Relaxed structures from a DFT study of these cases:
- an N vacancy with added H and F near the interface of Si3N4 on the polar faces of GaN
- an N vacancy near the interface of Si3N4 on the polar faces of GaN

They can include metastable forms and reference structures, such as a clean host or a free molecule. Learned potentials proposed many of the starting structures, and made any amorphous part.

A periodic cell (FGa75H22N145Si50, charge +2, net moment 1 μB), relaxed in r2SCAN:
293
Lattice="11.4786 0 0 -0.4415 11.4701 0 -0.2932 -0.2245 23.9293" pbc="T T T"
H 7.252 10.287 0.034
N 10.165 1.229 0.45
N 0.038 6.628 0.553
N 9.189 4.402 0.695
N 1.692 0.431 0.849
N 6.999 1.964 0.807
N 3.844 2.712 0.847
N 0.767 3.564 0.844
N 6.137 4.979 0.772
N 2.175 8.855 0.835
N 10.545 9.632 0.791
N 4.308 11.09 0.791
N 3.064 5.775 0.874
N 8.311 7.352 0.941
N 5.274 8.078 0.905
N 7.424 10.399 1.023
Ga 8.745 2.496 1.251
Ga 9.239 10.97 1.316
Ga 6.535 0.27 1.447
Ga 0.408 1.677 1.36
Ga 5.696 3.169 1.409
Ga 10.957 4.873 1.422
Ga 4.759 6.261 1.414
Ga 1.791 7.029 1.364
Ga 10.141 7.838 1.353
Ga 0.849 10.18 1.384
Ga 3.379 0.9 1.458
Ga 2.588 4.083 1.466
Ga 7.851 5.557 1.466
Ga 3.923 9.336 1.495
Ga 7.006 8.611 1.57
N 0.364 1.74 3.343
N 8.805 2.502 3.276
N 10.976 4.831 3.347
N 10.114 7.846 3.324
N 9.229 10.937 3.303
N 6.541 0.194 3.407
N 3.482 0.946 3.411
N 5.661 3.258 3.374
N 2.577 4.001 3.413
N 7.884 5.548 3.394
N 4.823 6.316 3.391
N 1.702 7.09 3.357
N 3.917 9.363 3.418
N 0.824 10.122 3.366
N 7.012 8.61 3.481
Ga 7.021 1.994 3.95
Ga 1.69 0.45 3.981
Ga 10.101 1.235 3.988
Ga 3.907 2.733 4.022
Ga 0.812 3.507 3.994
Ga 9.222 4.262 3.976
Ga 6.106 5.026 4.013
Ga 3.032 5.805 3.975
Ga -0.04 6.599 4.01
Ga 8.361 7.333 4.018
Ga 2.13 8.862 4.017
Ga 10.541 9.649 3.969
Ga 7.466 10.43 4.001
Ga 5.233 8.082 4.053
Ga 4.352 11.156 4.052
N 7.017 1.985 5.931
N 9.229 4.269 5.94
N 10.541 9.652 5.942
N 1.697 0.458 5.964
N 10.105 1.221 5.962
N 3.908 2.742 5.979
N 0.82 3.509 5.959
N 6.121 5.029 5.968
N 3.032 5.804 5.951
N -0.05 6.58 5.969
N 8.354 7.343 5.987
N 5.233 8.095 5.999
N 2.139 8.876 5.976
N 7.466 10.417 5.966
N 4.352 11.159 6.004
Ga 7.89 5.533 6.532
Ga 7.001 8.638 6.55
Ga 6.567 0.211 6.589
Ga 3.455 0.965 6.611
Ga 0.391 1.731 6.617
Ga 8.772 2.484 6.575
Ga 5.678 3.234 6.576
Ga 2.587 4.023 6.592
Ga 10.995 4.786 6.581
Ga 4.79 6.298 6.588
Ga 1.73 7.086 6.586
Ga 10.135 7.883 6.573
Ga 3.901 9.375 6.606
Ga 0.824 10.156 6.611
Ga 9.228 10.913 6.604
N 8.768 2.49 8.539
N 5.673 3.226 8.536
N 11.007 4.794 8.549
N 7.887 5.548 8.513
N 4.8 6.289 8.549
N 1.733 7.091 8.542
N 7.005 8.632 8.536
N 6.559 0.191 8.563
N 3.458 0.966 8.575
N 0.401 1.731 8.603
N 2.59 4.023 8.563
N 10.129 7.908 8.56
N 3.906 9.356 8.558
N 0.832 10.154 8.597
N 9.227 10.909 8.582
Ga 8.348 7.351 8.913
Ga 9.233 4.278 9.107
Ga 6.112 4.998 9.134
Ga -0.031 6.598 9.121
Ga 5.236 8.078 9.125
Ga 10.102 1.231 9.192
Ga 7 1.977 9.176
Ga 3.903 2.746 9.207
Ga 0.851 3.514 9.235
Ga 3.026 5.8 9.195
Ga 2.146 8.864 9.215
Ga 7.458 10.414 9.185
Ga 4.329 11.145 9.167
Ga 1.724 0.452 9.278
Ga 10.568 9.702 9.277
F 8.585 8.01 10.918
N 9.223 4.318 11.046
N 10.079 1.252 11.139
N 6.103 4.925 11.096
N -0.04 6.645 11.057
N 5.264 8.04 11.078
N 4.288 11.094 11.113
N 6.999 1.967 11.155
N 3.889 2.753 11.171
N 0.838 3.546 11.244
N 3.034 5.807 11.156
N 2.153 8.837 11.184
N 7.439 10.441 11.17
N 1.746 0.461 11.272
N 10.627 9.826 11.343
Ga 10.973 4.871 11.644
Ga 7.846 5.566 11.562
Ga 6.472 0.189 11.723
Ga 8.777 2.546 11.696
Ga 4.826 6.233 11.711
Ga 3.927 9.291 11.743
Ga 5.649 3.178 11.783
Ga 1.722 7.049 11.822
Ga 10.375 8.024 11.806
Ga 6.881 8.741 11.767
Ga 3.509 0.974 11.863
Ga 0.367 1.728 11.858
Ga 2.613 4.053 11.929
Ga 9.147 11.033 11.9
Ga 1.001 10.166 12.032
H 0.208 1.527 13.392
N 6.102 -0.046 13.549
H 3.828 1.123 13.456
N 8.922 2.942 13.554
N 10.762 5.204 13.58
N 5.134 6.046 13.616
N 10.001 7.785 13.613
N 6.99 8.25 13.573
N 8.073 5.777 13.66
N 1.393 7.127 13.739
N 4.061 8.646 13.738
N 2.952 4.3 13.803
N 9.03 -0.016 13.946
N 5.568 3.105 13.863
H 7.092 5.585 13.911
H -0.055 4.518 14.011
N 1.585 9.816 13.968
H 6.547 3.302 14.099
Si 9.188 4.525 14.103
H 4.271 9.582 14.125
Si 8.428 7.508 14.176
Si 5.479 7.598 14.218
Si -0.201 6.81 14.299
Si 4.554 4.612 14.375
H 0.446 2.653 14.456
Si 2.381 8.331 14.501
H 9.331 10.967 14.507
Si 5.55 1.285 14.568
Si 6.956 11.175 14.633
Si 8.824 1.701 14.727
N 0.536 3.418 15.131
N 7.237 1.366 15.265
Si 2.169 3.906 15.274
Si 0.898 10.595 15.264
N 1.508 0.805 15.503
N 10.671 10.624 15.681
N 3.36 2.73 15.839
N 9.2 4.32 15.763
N 4.638 0.433 15.905
N 10.096 1.828 15.905
N 5.705 7.64 15.912
N 8.48 7.884 15.86
N 6.584 10.162 15.927
N -0.393 6.778 16.024
N 4.717 4.816 16.093
Si 10.619 3.444 16.194
N 2.81 8.03 16.171
Si -0.112 0.786 16.292
Si 3.006 1.17 16.286
H 9.062 5.112 16.381
N 1.954 5.253 16.398
Si 7.037 8.593 16.472
Si 9.813 7.584 16.927
Si 4.377 7.913 16.918
N 1.296 10.018 16.897
Si 5.266 10.856 16.936
Si 4.532 3.322 16.99
H 6.421 2.046 17.072
Si 3.449 5.38 17.215
Si 0.506 5.738 17.176
Si -0.357 10.187 17.312
N 4.251 9.56 17.535
N 11.078 4.199 17.622
Si 2.512 9.159 17.622
N 5.686 2.338 17.72
H 6.815 6.032 17.844
N 2.583 1.346 17.929
N -0.146 0.306 18.006
N 10.309 8.908 17.953
N 9.395 6.421 18.091
N 4.071 6.683 18.106
N 6.85 0.107 18.177
N 3.489 3.986 18.196
N 7.091 8.756 18.169
H 2.06 0.597 18.357
N 0.605 6.741 18.593
H 8.714 2.134 18.729
Si 7.925 5.977 18.81
Si 2.67 2.718 18.949
Si 7.372 10.354 18.899
N 9.65 2.194 19.12
Si 10.063 3.872 19.072
Si 5.904 1.262 19.165
N 8.359 4.413 19.345
N 2.106 8.841 19.344
Si 10.365 0.674 19.434
Si 10.568 6.5 19.386
N 8.981 10.663 19.509
Si 6.504 8.113 19.742
Si 10.11 9.288 19.665
Si 4.282 6.263 19.842
N 4.975 -0.084 19.957
N 1.302 3.017 19.975
Si 1.607 7.258 19.956
N 3.829 2.281 20.114
N 10.935 4.967 20.082
N 5.43 4.887 20.169
N 2.568 5.849 20.274
N 7.501 6.847 20.259
N 9.896 7.759 20.324
N 4.894 7.911 20.28
N 6.642 9.744 20.331
N 6.408 2.46 20.373
Si 7.12 4.024 20.45
N 2.143 0.311 20.511
Si 1.131 4.643 20.627
N -0.027 9.88 20.61
Si 1.719 10.056 20.598
Si 3.777 0.725 20.806
Si 4.901 3.354 20.764
Si 4.78 9.725 20.819
N 10.991 0.925 21.143
Si 1.132 1.587 21.067
H -0.386 10.694 21.127
Si 8.697 7.361 21.487
H 0.167 8.224 21.529
N 0.706 7.358 21.566
N 3.137 9.868 21.687
Si 7.262 10.087 21.932
N 8.365 0.278 22.154
N 7.367 4.293 22.183
N 0.779 4.823 22.332
N 8.208 8.738 22.331
N 4.519 3.629 22.419
N 9.552 6.018 22.372
N 5.53 10.137 22.416
H 7.562 0.822 22.495
N 4.08 0.931 22.48
Si 9.804 1.251 22.509
N 1.679 2.292 22.547
N 10.124 3.026 22.527
H 5.496 6.114 22.569
Si -0.159 6.23 22.66
Si 8.973 4.388 22.846
Si 5.789 4.717 22.951
Si 4.053 10.821 22.971
Si 3.431 2.398 23.055
Si 0.384 3.345 23.052
H 1.941 8.63 23.742
H 10.18 9.39 23.699
H 5.024 7.911 23.814
H 7.96 7.283 23.859

A periodic cell (FGa75H22N145Si50, charge +1), relaxed in r2SCAN:
293
Lattice="11.4786 0 0 -0.4415 11.4701 0 -0.2932 -0.2245 23.9293" pbc="T T T"
H 7.232 10.307 0.024
N 10.156 1.233 0.447
N 0.029 6.629 0.55
N 9.183 4.406 0.692
N 1.679 0.435 0.845
N 6.99 1.973 0.8
N 3.837 2.716 0.841
N 0.759 3.567 0.842
N 6.129 4.984 0.766
N 2.158 8.859 0.831
N 10.532 9.636 0.784
N 4.299 11.094 0.78
N 3.05 5.779 0.87
N 8.3 7.357 0.931
N 5.259 8.081 0.893
N 7.411 10.408 1.012
Ga 8.735 2.503 1.25
Ga 10.13 7.841 1.349
Ga 9.227 10.975 1.311
Ga 6.522 0.28 1.442
Ga 0.397 1.682 1.362
Ga 5.687 3.177 1.409
Ga 10.948 4.877 1.424
Ga 4.747 6.263 1.408
Ga 1.778 7.032 1.369
Ga 0.833 10.186 1.384
Ga 3.367 0.904 1.452
Ga 2.579 4.087 1.465
Ga 7.842 5.562 1.461
Ga 3.908 9.342 1.483
Ga 6.993 8.618 1.556
N 0.347 1.749 3.341
N 8.788 2.513 3.275
N 10.959 4.84 3.348
N 10.096 7.852 3.317
N 9.214 10.945 3.294
N 6.52 0.209 3.395
N 3.462 0.956 3.405
N 5.645 3.27 3.372
N 2.56 4.007 3.411
N 7.867 5.556 3.386
N 4.805 6.319 3.381
N 1.68 7.095 3.358
N 3.893 9.374 3.404
N 0.801 10.13 3.363
N 6.992 8.62 3.465
Ga 1.671 0.457 3.983
Ga 10.082 1.244 3.988
Ga 7.003 2.006 3.953
Ga 3.892 2.741 4.024
Ga 0.793 3.516 3.999
Ga 9.203 4.274 3.985
Ga 6.093 5.038 4.018
Ga 3.014 5.812 3.978
Ga -0.063 6.609 4.022
Ga 8.342 7.342 4.014
Ga 5.208 8.089 4.036
Ga 2.108 8.87 4.015
Ga 10.519 9.652 3.974
Ga 7.447 10.445 3.985
Ga 4.332 11.165 4.045
N 6.995 2.003 5.93
N 9.203 4.287 5.947
N 3.008 5.813 5.949
N 10.511 9.651 5.946
N 7.441 10.444 5.936
N 1.673 0.464 5.962
N 10.082 1.233 5.957
N 3.891 2.753 5.979
N 0.795 3.52 5.96
N 6.105 5.045 5.968
N -0.085 6.594 5.98
N 8.324 7.358 5.969
N 5.192 8.105 5.969
N 2.109 8.885 5.967
N 4.329 11.171 5.993
Ga 6.963 8.66 6.508
Ga 6.542 0.227 6.585
Ga 3.432 0.975 6.613
Ga 0.368 1.74 6.62
Ga 8.752 2.499 6.582
Ga 5.661 3.254 6.586
Ga 2.565 4.032 6.595
Ga 10.969 4.796 6.599
Ga 7.872 5.561 6.561
Ga 4.769 6.313 6.588
Ga 1.702 7.096 6.59
Ga 10.086 7.887 6.609
Ga 3.871 9.387 6.597
Ga 0.793 10.16 6.616
Ga 9.2 10.922 6.599
N 6.926 8.692 8.434
N 8.75 2.505 8.54
N 5.658 3.254 8.546
N 7.874 5.59 8.532
N 4.78 6.305 8.544
N 1.705 7.098 8.535
N 3.857 9.38 8.541
N 6.525 0.221 8.554
N 3.429 0.979 8.574
N 0.376 1.733 8.599
N 2.567 4.027 8.558
N 10.983 4.798 8.562
N 10.062 7.903 8.607
N 0.791 10.152 8.597
N 9.195 10.914 8.569
Ga 8.243 7.414 9.002
Ga 9.203 4.3 9.139
Ga 6.114 5.031 9.143
Ga 5.192 8.111 9.118
Ga 10.077 1.23 9.193
Ga 6.984 1.995 9.184
Ga 3.887 2.759 9.208
Ga 0.83 3.514 9.243
Ga 3.006 5.806 9.19
Ga -0.055 6.601 9.153
Ga 2.113 8.868 9.222
Ga 7.416 10.427 9.163
Ga 4.3 11.157 9.167
Ga 1.694 0.449 9.276
Ga 10.524 9.692 9.282
H 7.562 7.807 10.539
N 10.079 1.193 11.139
N 9.233 4.239 11.066
N 6.16 4.993 11.105
N 3.053 5.772 11.138
N 0.08 6.592 11.074
N 5.144 8.073 11.064
N 7.41 10.43 11.147
N 4.267 11.11 11.11
N 6.996 1.971 11.159
N 3.901 2.758 11.166
N 0.842 3.507 11.244
F 9.026 6.794 11.18
N 2.122 8.835 11.188
N 1.721 0.431 11.264
N 10.551 9.736 11.327
Ga 6.456 0.185 11.717
Ga 8.798 2.489 11.717
Ga 10.988 4.846 11.664
Ga 4.812 6.261 11.704
Ga 6.848 8.685 11.683
Ga 5.657 3.203 11.782
Ga 7.866 5.357 11.821
Ga 1.779 7.024 11.838
Ga 3.885 9.319 11.764
Ga 3.487 0.976 11.867
Ga 0.354 1.701 11.862
Ga 2.612 4.039 11.93
Ga 10.442 7.924 11.851
Ga 9.113 10.98 11.896
Ga 0.961 10.136 12.03
H 3.752 1.117 13.445
H 0.207 1.503 13.398
N 6.112 -0.009 13.55
N 7.018 8.22 13.512
N 8.968 2.929 13.564
N 10.829 5.173 13.602
N 5.033 6.082 13.593
N 8.122 5.74 13.655
N 10.053 7.794 13.665
N 4.082 8.676 13.745
N 2.958 4.266 13.803
N 1.438 7.112 13.753
N 9.039 -0.029 13.94
N 5.589 3.123 13.863
H 0.02 4.498 14.011
N 1.587 9.804 13.962
H 6.56 3.368 14.091
Si 9.2 4.538 14.117
Si 8.437 7.399 14.134
H 4.293 9.606 14.141
Si 5.513 7.587 14.184
Si -0.166 6.793 14.31
Si 4.564 4.634 14.36
H 0.47 2.626 14.476
Si 2.41 8.328 14.496
H 9.335 10.944 14.497
Si 5.604 1.317 14.59
Si 6.969 11.171 14.624
Si 8.853 1.698 14.732
N 0.57 3.374 15.168
N 7.269 1.362 15.284
Si 2.192 3.887 15.278
Si 0.912 10.581 15.262
N 1.536 0.787 15.51
N 10.688 10.621 15.682
N 3.39 2.719 15.845
N 9.229 4.299 15.777
N 8.487 7.843 15.837
N 4.669 0.438 15.907
N 10.115 1.811 15.922
N 5.72 7.637 15.888
N 6.605 10.152 15.916
N -0.366 6.759 16.037
N 4.724 4.818 16.085
Si 10.641 3.429 16.203
N 2.828 8.023 16.173
Si -0.085 0.779 16.294
Si 3.034 1.16 16.287
H 9.068 5.087 16.392
N 1.968 5.239 16.402
Si 7.061 8.572 16.445
Si 9.818 7.565 16.903
Si 4.401 7.909 16.899
N 1.308 10.002 16.898
Si 5.289 10.846 16.924
Si 4.555 3.326 16.986
H 6.445 2.049 17.073
Si 3.465 5.38 17.206
Si 0.522 5.724 17.18
Si -0.345 10.173 17.307
N 4.271 9.556 17.529
N -0.379 4.186 17.635
Si 2.532 9.146 17.614
N 5.712 2.345 17.722
H 6.825 6.022 17.839
N 2.599 1.342 17.929
N 10.313 8.894 17.942
N -0.126 0.292 18.011
N 9.407 6.414 18.09
N 4.091 6.682 18.1
N 6.866 0.102 18.171
N 3.51 3.987 18.197
N 7.104 8.749 18.152
H 2.056 0.601 18.347
N 0.619 6.731 18.602
H 8.746 2.122 18.678
Si 7.937 5.97 18.802
Si 2.683 2.719 18.942
Si 7.386 10.345 18.885
N 9.659 2.185 19.122
Si 10.075 3.866 19.072
Si 5.924 1.259 19.157
N 8.37 4.407 19.346
N 2.123 8.835 19.342
Si 10.377 0.665 19.427
Si 10.577 6.495 19.381
N 8.992 10.654 19.504
Si 10.121 9.278 19.649
Si 6.514 8.109 19.725
Si 4.294 6.261 19.832
N 4.986 -0.082 19.951
N 1.312 3.016 19.972
Si 1.619 7.255 19.957
N 3.831 2.284 20.116
N 10.94 4.963 20.088
N 5.442 4.885 20.168
N 2.582 5.848 20.278
N 7.509 6.844 20.25
N 9.908 7.755 20.322
N 4.906 7.91 20.275
N 6.651 9.739 20.319
N 6.414 2.456 20.375
Si 7.127 4.021 20.445
N 2.151 0.309 20.51
Si 1.138 4.641 20.624
N -0.016 9.875 20.597
Si 1.729 10.053 20.587
Si 3.786 0.727 20.798
Si 4.908 3.352 20.76
Si 4.79 9.722 20.808
N 10.998 0.922 21.142
Si 1.139 1.586 21.062
H -0.378 10.685 21.117
Si 8.703 7.359 21.478
H 0.176 8.223 21.528
N 0.715 7.358 21.571
N 3.147 9.867 21.679
Si 7.269 10.084 21.921
N 8.371 0.275 22.145
N 7.369 4.293 22.181
N 0.784 4.822 22.332
N 8.213 8.735 22.325
N 4.522 3.629 22.415
N 9.554 6.017 22.369
N 5.538 10.139 22.407
H 7.566 0.819 22.481
N 4.085 0.933 22.474
Si 9.807 1.252 22.503
N 1.679 2.292 22.545
N 10.124 3.027 22.523
H 5.499 6.116 22.562
Si -0.156 6.23 22.657
Si 8.973 4.389 22.844
Si 5.79 4.719 22.944
Si 3.432 2.4 23.049
Si 0.384 3.345 23.049
Si 4.057 10.822 22.96
H 1.918 8.629 23.738
H 10.166 9.392 23.692
H 7.953 7.287 23.849
H 5.006 7.912 23.803

A periodic cell (FGa75H22N145Si50, charge +3), relaxed in HSE06:
293
Lattice="11.4786 0 0 -0.4415 11.4701 0 -0.2932 -0.2245 23.9293" pbc="T T T"
H 7.249 10.283 0.036
N 10.164 1.234 0.448
N 0.032 6.634 0.545
N 9.187 4.408 0.691
N 6.999 1.969 0.829
N 3.844 2.717 0.841
N 0.765 3.569 0.838
N 6.135 4.985 0.767
N 2.172 8.861 0.839
N 10.542 9.637 0.798
N 4.308 11.093 0.782
N 1.691 0.437 0.87
N 3.06 5.78 0.898
N 8.311 7.359 0.945
N 5.274 8.083 0.913
N 7.422 10.401 1.022
Ga 8.746 2.502 1.244
Ga 9.235 10.975 1.312
Ga 6.533 0.272 1.443
Ga 0.407 1.686 1.355
Ga 5.693 3.177 1.404
Ga 10.956 4.879 1.411
Ga 4.759 6.266 1.412
Ga 1.785 7.035 1.36
Ga 10.139 7.842 1.352
Ga 0.846 10.185 1.387
Ga 3.382 0.906 1.451
Ga 2.585 4.084 1.462
Ga 7.849 5.563 1.459
Ga 3.921 9.342 1.492
Ga 7.006 8.615 1.575
N 0.36 1.747 3.342
N 8.805 2.508 3.276
N 10.974 4.837 3.342
N 10.11 7.849 3.331
N 9.226 10.942 3.304
N 6.539 0.198 3.408
N 3.483 0.951 3.409
N 5.659 3.265 3.375
N 2.575 4.003 3.412
N 7.882 5.554 3.396
N 4.823 6.321 3.394
N 1.697 7.096 3.358
N 3.915 9.369 3.419
N 0.821 10.126 3.37
N 7.012 8.614 3.491
Ga 7.019 2 3.937
Ga 1.689 0.457 3.967
Ga 10.1 1.242 3.98
Ga 3.906 2.737 4.016
Ga 0.81 3.512 3.985
Ga 9.222 4.267 3.966
Ga 6.104 5.031 4.007
Ga 3.029 5.809 3.96
Ga -0.041 6.602 4.004
Ga 8.359 7.336 4.017
Ga 5.228 8.087 4.047
Ga 2.128 8.866 4.012
Ga 10.538 9.655 3.962
Ga 7.464 10.438 3.994
Ga 4.35 11.162 4.047
N 7.016 1.991 5.931
N 9.229 4.273 5.94
N 3.03 5.808 5.947
N 10.539 9.657 5.942
N 1.696 0.463 5.959
N 10.104 1.226 5.96
N 3.907 2.746 5.979
N 0.818 3.514 5.956
N 6.117 5.033 5.969
N -0.052 6.584 5.971
N 8.351 7.347 6.008
N 5.226 8.1 5.999
N 2.136 8.879 5.976
N 7.463 10.425 5.965
N 4.351 11.163 6.005
Ga 7.886 5.524 6.517
Ga 6.988 8.652 6.529
Ga 6.563 0.219 6.579
Ga 3.452 0.97 6.602
Ga 0.392 1.735 6.604
Ga 8.772 2.486 6.564
Ga 5.676 3.237 6.567
Ga 2.586 4.027 6.579
Ga 10.996 4.788 6.572
Ga 4.785 6.302 6.577
Ga 1.731 7.089 6.576
Ga 10.142 7.89 6.557
Ga 3.895 9.381 6.598
Ga 0.823 10.163 6.599
Ga 9.226 10.921 6.59
N 8.77 2.498 8.539
N 5.675 3.235 8.539
N 11.008 4.797 8.547
N 7.887 5.552 8.518
N 4.797 6.295 8.548
N 1.73 7.093 8.539
N 6.997 8.638 8.539
N 6.56 0.196 8.564
N 3.457 0.969 8.574
N 0.401 1.732 8.597
N 2.591 4.026 8.557
N 10.122 7.911 8.578
N 3.901 9.361 8.556
N 0.825 10.154 8.592
N 9.223 10.915 8.572
Ga 8.34 7.357 8.793
Ga 9.236 4.284 9.087
Ga 6.111 5.009 9.112
Ga -0.029 6.596 9.111
Ga 5.225 8.084 9.118
Ga 10.104 1.233 9.177
Ga 7.001 1.982 9.163
Ga 3.902 2.75 9.194
Ga 0.855 3.512 9.22
Ga 3.023 5.801 9.185
Ga 2.139 8.867 9.202
Ga 7.459 10.419 9.165
Ga 4.327 11.148 9.157
Ga 1.721 0.451 9.263
Ga 10.559 9.708 9.258
N 9.235 4.348 11.041
N 10.081 1.246 11.13
N 7.01 1.973 11.149
N 6.14 4.978 11.093
N -0.035 6.635 11.052
F 8.312 7.318 11.057
N 5.25 8.041 11.078
N 4.296 11.092 11.107
N 3.902 2.763 11.163
N 0.846 3.538 11.234
N 3.036 5.804 11.152
N 2.142 8.835 11.177
N 7.463 10.4 11.159
N 1.739 0.446 11.261
N 10.572 9.787 11.322
Ga 11.003 4.864 11.646
Ga 6.477 0.19 11.714
Ga 8.792 2.539 11.686
Ga 7.849 5.429 11.669
Ga 4.81 6.244 11.722
Ga 3.909 9.296 11.739
Ga 0.373 1.722 11.847
Ga 5.654 3.184 11.778
Ga 1.73 7.048 11.821
Ga 10.405 8 11.815
Ga 6.825 8.766 11.791
Ga 3.509 0.973 11.851
Ga 2.619 4.05 11.928
Ga 9.143 11.035 11.908
Ga 0.996 10.158 12.031
H 3.803 1.116 13.442
H 0.205 1.524 13.385
N 6.117 -0.028 13.541
N 8.925 2.954 13.541
N 10.773 5.204 13.577
N 8.076 5.774 13.619
N 5.148 6.033 13.616
N 9.994 7.775 13.605
N 6.982 8.231 13.567
N 1.384 7.138 13.732
N 4.054 8.64 13.733
N 2.948 4.312 13.8
N 9.036 -0.007 13.942
N 5.568 3.104 13.858
H 7.106 5.587 13.92
H -0.048 4.52 14.023
N 1.572 9.818 13.96
H 6.541 3.301 14.106
Si 9.211 4.525 14.105
H 4.269 9.569 14.13
Si 8.427 7.525 14.181
Si 5.467 7.588 14.226
Si -0.2 6.809 14.305
Si 4.546 4.604 14.382
H 0.455 2.653 14.472
Si 2.373 8.338 14.504
H 9.339 10.988 14.511
Si 5.566 1.296 14.574
Si 6.962 11.189 14.637
Si 8.833 1.712 14.723
N 0.538 3.431 15.129
N 7.247 1.377 15.26
Si 2.17 3.921 15.278
Si 0.898 10.604 15.261
N 1.512 0.813 15.497
N 10.672 10.64 15.673
N 3.364 2.743 15.827
N 9.2 4.332 15.757
N 4.644 0.45 15.892
N 10.107 1.841 15.891
N 5.7 7.646 15.911
N 8.472 7.881 15.857
N 6.584 10.169 15.919
N -0.401 6.779 16.019
N 4.709 4.822 16.093
Si 10.622 3.453 16.193
N 2.807 8.037 16.166
Si -0.104 0.797 16.29
Si 3.01 1.183 16.278
H 9.065 5.115 16.387
N 1.948 5.263 16.4
Si 7.029 8.601 16.472
Si 9.811 7.588 16.93
Si 4.373 7.923 16.918
N 1.29 10.023 16.885
Si 5.267 10.868 16.935
Si 4.525 3.328 16.992
H 6.416 2.049 17.077
Si 3.442 5.389 17.217
Si 0.497 5.743 17.179
Si -0.361 10.197 17.306
N 4.243 9.572 17.516
N 11.072 4.213 17.617
Si 2.508 9.166 17.615
N 5.673 2.337 17.713
H 6.815 6.045 17.847
N 2.579 1.362 17.915
N 10.301 8.916 17.941
N -0.147 0.315 17.997
N 9.397 6.422 18.088
N 4.067 6.694 18.102
N 6.832 0.116 18.172
N 3.487 3.994 18.196
N 7.086 8.768 18.164
H 2.062 0.611 18.345
N 0.599 6.754 18.584
H 8.686 2.157 18.833
Si 7.926 5.987 18.813
Si 7.363 10.368 18.892
Si 2.677 2.721 18.95
N 9.661 2.209 19.108
Si 10.063 3.886 19.07
Si 5.878 1.276 19.165
N 8.363 4.425 19.35
N 2.106 8.848 19.332
Si 10.367 0.685 19.429
Si 10.568 6.511 19.388
N 8.977 10.676 19.492
Si 6.503 8.122 19.739
Si 10.103 9.3 19.652
Si 4.281 6.272 19.838
Si 1.603 7.266 19.945
N 4.975 -0.085 19.953
N 1.317 3.029 19.978
N 3.854 2.268 20.09
N 10.943 4.977 20.076
N 5.428 4.897 20.173
N 2.565 5.86 20.263
N 7.498 6.855 20.256
N 9.887 7.773 20.315
N 4.893 7.923 20.27
N 6.642 9.752 20.324
N 6.412 2.475 20.362
Si 7.115 4.043 20.449
N 2.14 0.321 20.497
Si 1.138 4.657 20.624
N -0.027 9.892 20.585
Si 1.718 10.066 20.581
Si 3.775 0.717 20.805
Si 4.905 3.355 20.76
Si 4.78 9.735 20.811
N 10.993 0.931 21.14
Si 1.133 1.597 21.062
H -0.384 10.703 21.105
N 0.692 7.36 21.542
Si 8.692 7.37 21.482
H 0.149 8.221 21.497
N 3.138 9.888 21.67
Si 7.262 10.092 21.926
N 8.371 0.278 22.153
N 7.364 4.302 22.181
N 0.778 4.83 22.327
N 8.199 8.74 22.329
N 4.517 3.628 22.412
N 9.548 6.024 22.364
N 5.529 10.143 22.406
H 7.566 0.828 22.468
N 4.074 0.936 22.476
Si 9.807 1.256 22.509
N 1.677 2.299 22.543
N 10.123 3.031 22.527
H 5.481 6.115 22.565
Si -0.167 6.233 22.646
Si 8.971 4.394 22.842
Si 5.785 4.72 22.943
Si 3.428 2.403 23.049
Si 0.38 3.351 23.045
Si 4.054 10.827 22.961
H 1.937 8.64 23.748
H 10.179 9.393 23.708
H 5.029 7.917 23.824
H 7.963 7.296 23.865
